First-principles data

Si dangling bond (backed by two Ge and one Si) with added H near the interface of HfO2/SiO2 on Si0.75Ge0.25(001) strained to Si, 0.6 Å into the Si0.75Ge0.25 from interface 4, the lower (001) face of Si0.75Ge0.25 against SiO2 by HSE (remark: one site in one model; a lower structure may be missing; this method missed its lab check) -> energy required to remove the H atom to a free neutral atom at fixed defect charge 0 3.32 eV, energy gain upon attaching an isolated hydrogen atom with the electron chemical potential at the VBM of Si0.75Ge0.25 3.32 eV, energy gain on capture of a neutral H atom from vacuum (Fermi level at the centre of the Si0.75Ge0.25 gap, positive if exothermic) 3.32 eV, binding energy with respect to free atomic hydrogen for a Fermi level at the Si0.75Ge0.25 conduction-band edge (positive means favourable) 2.89 eV
an O vacancy with added H near the interface of amorphous Al2O3 on amorphous InGa3Zn2O8, 5.2 Å into the amorphous Al2O3 from interface 1 by r²SCAN (remark: one site in one model; a lower structure may be missing; not checked against measurements) -> binding energy E_b referenced to an isolated H atom, positive for a bound state, for the Fermi level at the conduction band minimum of amorphous InGa3Zn2O8 2.99 eV
near-interface Al_Zn plus H in an a-HfO2/a-InGaZn4O7 stack, 2.3 Å into the amorphous InGaZn4O7 from interface 1 by HISS (remark: one site in one model; not checked against measurements) -> energy required to remove the H atom to a free atom, with the Fermi level at the VBM of amorphous InGaZn4O7 5.60 eV, detachment energy of hydrogen as a free atom when the Fermi level lies at midgap of amorphous InGaZn4O7 3.90 eV, binding energy E_b referenced to an isolated H atom, positive for a bound state, for the Fermi level at the conduction band minimum of amorphous InGaZn4O7 2.20 eV
W replacing Ga, with added H, close to the interface of the a-SiO2/a-InGaZnO4 heterostructure, model no. 2, 6.8 Å into the amorphous InGaZnO4 from interface 1 by r²SCAN (remark: one site in one model; includes a wider rearrangement of the stack; an unsure charge correction; not checked against measurements) -> energy required to remove the H atom to a free atom, with the Fermi level at the VBM of amorphous InGaZnO4 5.08 eV, detachment energy of hydrogen as a free atom when the Fermi level lies at midgap of amorphous InGaZnO4 4.32 eV, binding energy E_b referenced to an isolated H atom, positive for a bound state, for the Fermi level at the conduction band minimum of amorphous InGaZnO4 3.57 eV
V_O + H near the interface of a-Al2O3 on bixbyite In2O3(001), 5.2 Å into the amorphous Al2O3 from interface 1 by HSE (remark: one site in one model; the defect moves or rebonds away from this site; the passivant doesn't stay bonded at the defect; includes a wider rearrangement of the stack; not checked against measurements) -> energy cost of removing the bound H as a free atom with E_F at the conduction band edge of bixbyite-phase In2O3 5.58 eV
V_O with added H near the a-Al2O3/a-InGaZnO4 interface, 2.0 Å into the amorphous Al2O3 from interface 2 by HSE (remark: one site in one model; not checked against measurements) -> energy required to remove the H atom to a free neutral atom at fixed defect charge +1 4.15 eV
Si dangling bond (backed by three O) with added H near the interface of nitrided SiO2 on Si(001), 5.9 Å into the amorphous SiO2 from interface 1 by HISS (remark: one site in one model; a lower structure may be missing; the same calculation in HSE06 missed its lab check) -> energy required to remove the H atom to a free neutral atom at fixed defect charge 0 4.19 eV, H binding energy with respect to the isolated atom, Fermi energy at the valence-band edge of Si (positive if binding is favourable) 3.81 eV, H binding energy with respect to the isolated atom, Fermi energy at the centre of the Si band gap (positive if binding is favourable) 4.19 eV, E_b vs. free H atom (E_F = E_C of Si, positive if bound) 4.19 eV
V_O with added H near the a-HfO2/a-InGa3Zn2O8 interface, 0.7 Å into the amorphous InGa3Zn2O8 from interface 1 by HISS (remark: one site in one model; a nearby site is lower; a lower state of another sort isn't counted; a lower structure may be missing; the passivant doesn't stay bonded at the defect; not checked against measurements) -> energy required to remove the H atom to a free neutral atom at fixed defect charge +2 1.46 eV